DFT results

Crystal	Space group	Theory	Bulk modulus [GPa]
Mg2Si2As3P	C2	r2SCAN+rVV10	70